DFT results

Formula; Space group; System; Functional; Remark; Result
TiK2Cl6; No. 164; -; PBEsol; -; "mean electronic relative permittivity 3.601; long-wavelength refractive index (mean over directions) 1.898; birefringence (extraordinary less ordinary index) -0.021"
Pt2SrBaO6; No. 38; -; PBEsol; doubtful; "mean electronic relative permittivity 8.129; long-wavelength refractive index (mean over directions) 2.851"
In5P3As2; No. 5; -; r2SCAN; doubtful; "mean electronic relative permittivity 10.88; long-wavelength refractive index (mean over directions) 3.299"
BaCu2TiTe3Se; P1; -; PBEsol; doubtful; "mean electronic relative permittivity 11.43; long-wavelength refractive index (mean over directions) 3.381"
PbSnK4Se2Te2; No. 6; -; r2SCAN; -; "mean electronic relative permittivity 5.293; long-wavelength refractive index (mean over directions) 2.301"
K4CsH5; No. 12; -; r2SCAN; -; "mean electronic relative permittivity 2.669; long-wavelength refractive index (mean over directions) 1.634"
InTlRbCsO4; No. 10; -; LDA; -; "mean electronic relative permittivity 4.882; long-wavelength refractive index (mean over directions) 2.210"
SrCsCO3F; No. 187; +1.5% biaxial strain in the (11-20) plane; GAM; -; "mean electronic relative permittivity 2.480; long-wavelength refractive index (mean over directions) 1.575"
Zn4Be2S2Te3Se; No. 5; -; r2SCAN; -; "mean electronic relative permittivity 6.686; long-wavelength refractive index (mean over directions) 2.586"
Y2CN2O2; No. 194; -; AM05; -; "mean electronic relative permittivity 4.064; long-wavelength refractive index (mean over directions) 2.016; birefringence (extraordinary less ordinary index) 0.315"
Na3Cs3P2; No. 166; -; PBEsol; doubtful; "mean electronic relative permittivity 7.717; long-wavelength refractive index (mean over directions) 2.778"
TiZn2GeO6; No. 146; -; PBEsol; -; "mean electronic relative permittivity 5.660; long-wavelength refractive index (mean over directions) 2.379; birefringence (extraordinary less ordinary index) -0.051"